Crystal, Space group, Case, Functional, Remark, Result
La2Pt4AuSn3, P-4m2, "neutral Pt vacancy (site 3 of 3), 30-atom cell", HISS, -, density of states within about 0.4 eV of the Fermi level 0.490 states/eV per atom
Ta3Mo, Imma, -, HSE, -, density of states within about 0.2 eV of the Fermi level 0.832 states/eV per atom
Hf2IrPd, Cmcm, -, GGA-PBEsol, -, density of states within about 0.2 eV of the Fermi level 0.695 states/eV per atom; shear modulus (Hill average) 45.53 GPa; Young's modulus (Hill average) 126.0 GPa; Poisson's ratio (Hill average) 0.384; longitudinal speed of sound in a polycrystal 3.992 km/s; transverse speed of sound in a polycrystal 1.733 km/s
TiSn3S7Se, R3m, "Al substituting for Sn, 1 in 6", HSE, -, calculated widest gap near the Fermi level 0.996 eV; calculated gap between filled and empty levels 0.000 eV
Ba2Pt4Ga3Sn, P-4m2, "neutral Pt vacancy defect (site 1 of 3), 30-atom cell, chemical potentials of the pure elements", r2SCAN+SOC, doubtful: it includes the strain energy of another functional's geometry, defect formation energy 1.1 eV
Y8CSe3S4, R-3m, "neutral Se vacancy defect, 32 atoms per supercell", LDA, -, density of states within about 0.4 eV of the Fermi level 0.375 states/eV per atom
Hf2Ta3Ge4, P21/c, "neutral Ta-on-Ge antisite (next to 1 Ge, 3 Hf and 5 Ta), 36-atom cell", LDA, -, density of states within about 0.4 eV of the Fermi level 0.388 states/eV per atom
ordered Sc2CS0.5Se0.5, P-6m2, "(11-20) surface plane, 6.9 Å slab", HSE, -, calculated smallest direct gap 1.861 eV
ordered AlP0.4Sb0.6, Imm2, "neutral H interstitial, 30-atom cell, chemical potentials of the pure elements", LDA, doubtful: it includes the strain energy of another functional's geometry, defect formation energy 1.0 eV
ordered YCu2Al1.5Ga0.5, Amm2, -, r²SCAN, -, volume 17 Å³/atom
Ba4Zn2Bi3Sb, Cm, -, r²SCAN, -, energy of mixing from Ba2ZnBi2 and Ba2ZnSb2 in the Cmc21 structure 0.347 meV/atom
Ta2Mo2S5Se3, P3m1, "Nb substituting for Ta (next to 3 S and 3 Se), 1 in 6", LDA, -, density of states within about 0.4 eV of the Fermi level 0.377 states/eV per atom
CdSnPSb, Cc, "Ag incorporated on the Cd sublattice, 25% Ag doping", r²SCAN, -, lattice constant a 8.792 Å; lattice constant b 8.816 Å; lattice constant c 7.367 Å; mean distance from the doped site to its 4 nearest neighbours 2.615 Å; change in volume per atom -1.596 %
RhTeBr, P21/m, "nanosheet, 1 ML", LDA, -, calculated band gap 0.5 eV
ordered TiRhAs0.75P0.25, P-43m, -, r²SCAN, -, bulk modulus 174 GPa
rubidium copper trichloride (RbCuCl3), I4/mcm, "(100) surface plane, 10.5 Å slab", r²SCAN, -, surface energy 0.2 J/m2